Computed values

According to r²SCAN, neutral In$_{Au}$ in cubic Na$_3$AuIn$_2$ intermetallic [Fd$\bar{3}$m] (calculated in a cell of 24 atoms) has a mean radial shift ⟨Δr⟩ of the defect's first neighbours (negative if inward) of 0.092 Å and a largest atomic shift in the host crystal of 0.095 Å.

At the GGA-PBEsol level, neutral Va$_{C}$ in tetragonal scandium cobalt nickel carbide (ScCo$_2$NiC) [P4/mmm] (calculated in a cell of 30 atoms) shows a mean radial shift ⟨Δr⟩ of the defect's first neighbours (negative if inward) of -0.040 Å and a largest atomic shift in the host crystal of 0.095 Å.